Calculated properties

ZrB2 (space group P6/mmm), Bi impurity, Δμi ≤ 0 and vacancy E_f ≥ 0 as the only bounds on the rich limits, no limits from other compounds by optB86b-vdW on r²SCAN geometries (remark: the same calculation in r2SCAN missed its lab check; may not be converged with the cell's size; this route is in doubt) → equilibrium activation energy Q for diffusion via Zr vacancies in the Zr-rich limit, measured from its lowest-energy site 10.24 eV, B-rich equilibrium activation enthalpy of diffusion via V_Zr, with its most stable site as the zero of energy 7.08 eV